Calculated properties

| compound | symmetry | system | method | remark | result |
|---|---|---|---|---|---|
| silicon-doped P6₃mc ZnO with 1.39% substitution on the zinc sublattice (5.9×10²⁰ dopant atoms/cm³) | - | neutral dopants in a periodic supercell, undoped r2SCAN lattice parameters, without SOC | r²SCAN | the same calculation in HSE06 missed its lab check | free-carrier optical mass for light polarised along c (rigid-band host, equal electron concentration) 0.457 m_e; m*_opt ⊥ c (undoped host, rigid bands, same n) 0.477 m_e |
| OH-terminated amorphous Al2O3 (7.2 OH nm⁻²) | - | ethanol adsorbed, at a gas pressure of 10 Pa, in a 1.11 nm² simulation cell | transition-state theory on optB88-vdW//r²SCAN+rVV10 | not checked against measurements; one patch of a glass that a learned potential made; the slab has a lower form | log10 of the equilibrium fractional coverage by the intact molecule at 250 °C, ignoring reactions -2.6 |
| amorphous InGaZnO4 (cooled at 3 K/ps) | - | O atom (of a hydroxyl; neighbours Zn at 1.97 Å (which has 4 O), Zn at 2.05 Å (4 O), In at 2.23 Å (6 O); H at 0.988 Å; 0.99 Å from the defect) at interstitial H (charge +1; as a hydroxyl; nearest metals In at 2.3 Å, Zn at 2.4 Å, Zn at 2.4 Å, Ga at 2.7 Å and In at 2.8 Å), 1 eV broadening, energy scale calibrated to ZnO's measured peak | LAK with a full core hole on r²SCAN geometries | such values missed their lab check; a learned potential made the glass; includes a lasting rearrangement of the glass | oxygen K-edge XAS onset (0.25 Mb cross-section threshold) 533.75 eV; center of mass of the O K-edge XAS spectrum between 528 and 548 eV 539.51 eV; O K-edge XAS peak position (1st of 2 peaks) 537.5 eV; E_peak (O K-edge XAS, 2nd of 2 peaks) 539.2 eV |
| amorphous In-Zn mixed oxide with a molar In-to-Zn ratio of 1:1 | - | Zn atom (bonded to 4 O; 2.13 Å from the defect) at an O vacancy holding one H (charge -1; as H on metal; the missing O was bonded to 2 In and 1 Zn; nearest metals In at 1.9 Å, Zn at 2.1 Å, In at 2.2 Å, In at 3.2 Å and Zn at 3.6 Å) | LAK on r²SCAN geometries | such values missed their lab check; a learned potential made the glass; the structure isn't a minimum in HSE06; it may ionize in a larger cell; metals trap two of the electrons, and in HSE06 such forms are almost never as stable as charge +1 | ⁶⁷Zn quadrupole coupling C_Q (eQV_zz/h) 17.6 MHz |
| the gas-phase reaction Ge(OEt)2 → Ge(OH)(OEt) + C2H4 | - | - | PBE0-D3(BJ) | - | imaginary frequency of the transition state (absolute value) 1852 cm⁻¹; internuclear distance of the partially broken C-H bond in the activated complex 1.354 angstrom; internuclear distance of the partially broken O-C bond in the activated complex 1.938 angstrom; transition-state O-H bond length (bond being formed) 1.303 angstrom |
| cyclic fragment cyclo[CH(SiCl)CHCHCHCH] on Ru/Si-terminated RuSi(110) with CsCl-type structure | - | - | rev-vdW-DF2 | this method missed its lab check | formation energy w.r.t. HCl(g) + SiH4(g) + CH4(g) + H2(g) 3.07 eV |
| Ti(cyclo[CCHCHCHCHCH])(C6H6) adsorbed on Si-terminated C54-TiSi2(111) precovered with 15.4 Si per nm² | - | supercell area of 1.82 nm² | rev-vdW-DF2 | this method missed its lab check on clean surfaces; the surface itself rearranges; the layer rearranges into a lower form than its reference; the layer is metastable; it binds differently on the clean surface | change in E_ads with respect to the pristine surface (positive = less strongly bound) -0.95 eV |
| aqueous oxidation of the Si-B bond of Si(OH)3-BH3⁻ (a cluster model of boron-doped silicon) by peracetic acid | - | oxidation in a single elementary step, 1 molar etchant, 3 more waters included explicitly | r²SCAN-D4/SMD//B3LYP-D4 | this method missed its lab check; the change with temperature is unreliable | decadic logarithm of the Eyring–Polanyi rate per bond in s⁻¹ at 80 °C with etchant at 1 mol dm⁻³ 4.4 |
| Ta at the (11-21)[1-100] symmetric tilt grain boundary in hcp Ru | - | substituting for Ru 3.2 Å from the boundary plane, one solute atom per 0.84 nm² | r²SCAN | this method missed its lab check | ΔE_seg (bulk Ru substitutional reference, negative = exothermic segregation) -0.06 eV |
| a-InGaZnO (In:Ga:Zn = 2:1:3) | - | O atom (bonded to 1 In and 2 Zn; 2.94 Å from the defect) at interstitial H (charge -1; as H on metal; nearest metals Ga at 1.7 Å, Zn at 2.0 Å, Zn at 2.4 Å, Zn at 2.8 Å and Zn at 3.2 Å) | r²SCAN | not checked against measurements; a learned potential made the glass; usually not the lowest form at this charge; without the cell's charged background, about 0.2 eV higher per unit of positive charge; with the core hole its sign may differ | ΔE_B(O 1s, initial state) with respect to the pristine-film O average -0.75 eV; initial-state ΔBE(O 1s) vs. the same atom without the defect 0.09 eV |
| gas-phase dissociative electron attachment e⁻ + MoO2Me → Mo(O)Me + O⁻ | - | - | ωB97M-V//ωB97X-D3(BJ) | not checked against measurements | 0 K thermochemical limit for the reaction 4.89 eV |
| amorphous In-Ga mixed oxide with a molar In-to-Ga ratio of 3:1 | - | In atom (bonded to 6 O; 3.93 Å from the defect) at an O vacancy (charge 0; the missing O was bonded to 2 In and 1 Ga; nearest metals Ga at 1.6 Å, In at 2.0 Å, In at 2.2 Å, Ga at 3.0 Å and In at 3.5 Å) | HSE06 on r²SCAN geometries | such values missed their lab check, which had only other elements; a learned potential made the glass | quadrupole coupling constant C_Q of ¹¹⁵In 290 MHz |
| hydroxylated α-quartz SiO2(0001) (9.7 geminal OH/nm²) | - | surface O atom (bonded to H and Si, and to Ta of the adsorbate; donating an H bond to O; 0.2 Å above the adsorbate-free surface's top heavy atom) beside intact adsorbed TaCl5, surface coverage 0.70 nm⁻² | PBEsol ΔSCF on r²SCAN+rVV10 geometries | its lab check passed, but had no case like this | O 1s core-level binding energy (CLBE, from the surface's pre-adsorption vacuum level, aligned to one measured peak) 538.97 eV; XPS chemical shift of O 1s from the substrate component 0.99 eV |
| Gd-substituted wurtzite GaN (8.33% cation-site substitution) | - | film orientation (0001), -1% biaxial strain, Ga44Gd4N48 simulation cell, one quasi-random structure | r²SCAN+rVV10 | not checked against measurements | piezoelectric coupling coefficient k_t^2 2.1 % |
| Zr5Sn3C | P63/mcm | structure optimized with r2SCAN | r²SCAN | - | mean Fermi velocity v_F 3.08 ×10⁵ m/s |
| 2H-molybdenum diselenide | - | magnesium replacing molybdenum | r²SCAN+rVV10 with HSE06 band edges | - | zero-phonon line energy E_ZPL for capture of a hole by the defect with charge -2 0.99 eV; lattice reorganization energy λ (h⁺ capture, initial q = -2) 0.06 eV; photoluminescence linewidth at 300 K for recombination of a valence-band hole with the defect in charge state -2 0.13 eV |
| gas-phase electron-impact dissociative ionization Cu(NH2)2 + e⁻ → NH2⁺ + Cu(NH2) + 2e⁻ | - | - | B2GP-PLYP-D3(BJ)//ωB97X-D3(BJ) | not checked against measurements; the double hybrid and the other functionals disagree | 0 K thermochemical limit for the reaction 12.98 eV |
| gaseous InO2 | - | name: indium dioxide | ωB97X-D3(BJ) | - | harmonic vibrational frequency of mode 1 of 4 (ascending order) 161 cm⁻¹; harmonic vibrational frequency of mode 2 of 4 (ascending order) 166 cm⁻¹; harmonic vibrational frequency of mode 3 of 4 (ascending order) 595 cm⁻¹; harmonic vibrational frequency of mode 4 of 4 (ascending order) 844 cm⁻¹ |
| a free-standing (110) film of 5 cation layers cut from polar orthorhombic (Pmn21) HfO2 | - | indexed on a 3.4 × 5.1 × 3.8 Å cell, bare | r²SCAN+rVV10 | not checked against measurements | d_1,2 (cation layers numbered from the surface, mean of both surfaces) 2.804 angstrom; d_2,3 (cation layers numbered from the surface, mean of both surfaces) 2.841 angstrom |
| oxygen interstitial defect in amorphous In-Ga-Zn oxide of metal composition In:Ga:Zn = 1:1:2 | - | site geometry at q = 0: peroxide, O(1)–Zn 1.96 Å, O(1)–In 2.16 Å, O(2)–Zn 2.00, 2.25 Å | HSE06 | a learned potential made the glass; not checked against measurements, and a related check on crystals missed; the RPA puts such levels lower in energy; one site in one model | (0/2-) level's depth below the conduction band minimum 0.83 eV |
| gas-phase reaction Pt(MeCp)Me3 + NH3 → Pt(MeCp)Me2(NH2) + CH4 | - | - | ωB97M(2)//PBE0-D3(BJ) | not checked against measurements; the barrier from the reactants' complex may be much higher | ΔH‡ (298 K), one step, relative to separated reactants 209.8 kJ mol⁻¹ |
| amorphous Ga-Zn oxide (Ga:Zn = 5:1) | - | O atom (neighbours Ga at 1.85 Å (which has 3 O), Ga at 1.85 Å (4 O), Zn at 1.94 Å (3 O); 2.44 Å from the defect) at an O vacancy (charge +1; the missing O was bonded to 3 Ga and 1 Zn; nearest metals Ga at 1.6 Å, Zn at 2.2 Å, Ga at 2.5 Å, Ga at 2.5 Å and Ga at 3.2 Å) | r²SCAN | not checked against measurements; a learned potential made the glass; this form is never the stable one in HSE06 | A_iso(¹⁷O) -81.0 MHz; smallest-magnitude principal value of the ¹⁷O hyperfine tensor -69.0 MHz; ¹⁷O hyperfine tensor eigenvalue of second-largest magnitude -70.0 MHz; principal value of A(¹⁷O) with the largest magnitude -104 MHz |
| 5-layer stack of WSe2 in AbA CaC AbA BcB CaC stacking | - | stacking listed bottom to top, anions in uppercase | optB86b-vdW | not checked against measurements | site-averaged electrostatic potential difference φ_2 − φ_1 (layers indexed bottom to top) 57.2 mV; site-averaged electrostatic potential difference φ_3 − φ_2 (layers indexed bottom to top) -49.4 mV; site-averaged electrostatic potential difference φ_4 − φ_3 (layers indexed bottom to top) -51.0 mV; site-averaged electrostatic potential difference φ_5 − φ_4 (layers indexed bottom to top) -58.6 mV |
| NMe3 adsorbed on Co(0001), with a full layer of H in fcc hollows | - | coverage 1.19 per nm², reacted: C3H10N (with H from the surface, unbound) | vdW-DF2 | not checked against measurements; other products may be lower | reactive adsorption energy from the gas (negative if exothermic) -0.36 eV |